First-principles data

PBEsol + defect scattering theory gives P on Si's site near Si on Ti's site in TiSi (space group Pnma) (remark: not checked against measurements; only the initial slope, as a whole at.% may add far less) a Δρ0,avg/c in the dilute limit of 67.2 μΩ cm per at.%. PBEsol + defect scattering theory predicts that the nitrogen–vacancy complex (N_{i}–V_{Zr}) in Al3Zr (space group Pm-3m) (remark: not checked against measurements) has a residual resistivity per atomic percent in the dilute limit of 19.7 μΩ cm per at.%.